Computed values

With TASK on r2SCAN+rVV10 geometries, we obtain for (001)-oriented polar orthorhombic ZrO2 (space group Pca2_1) between short-circuited titanium-terminated TiN(111) electrodes (8 cation planes thick, rock-salt TiN strained to fit the film, abrupt single-domain model, polarization counted from cubic fluorite, with 1 O added for each outermost cation at its top interface) (remark: not checked against measurements; such voltages were far off in lab checks, mostly with the wrong sign) a built-in voltage V_bi (top minus bottom electron barrier, D = 0) of 0.64 V.

With TASK on r2SCAN+rVV10 geometries, we obtain for (001)-oriented polar orthorhombic Hf0.5Zr0.5O2 (space group Pca2_1) between short-circuited nitrogen-terminated TiN(111) electrodes (8 cation planes thick, ordered alloy, rock-salt TiN strained to fit the film, abrupt single-domain model, polarization counted from cubic fluorite, with 1/2 O removed for each outermost cation at its top interface) (remark: not checked against measurements; an electrode reconstructed; such voltages were far off in lab checks, mostly with the wrong sign) a built-in voltage V_bi (top minus bottom electron barrier, D = 0) of -0.77 V.